| crystal | case | theory | remark | mean ICOHP per O-C bond, added O with 2 C neighbors [eV] | mean ICOBI per O–C bond, added O with 2 C neighbours |
|---|---|---|---|---|---|
| O-covered diamond(100) at 7.9 O atoms/nm², starting from the clean (2×1) symmetric-dimer surface | 1.01 nm² cell | r2SCAN+rVV10 | a rebuilt layer, which a real surface needn't reach; from a provisional projection; r2SCAN+rVV10's magnetism here may be an artefact | -10.14 | 0.91 |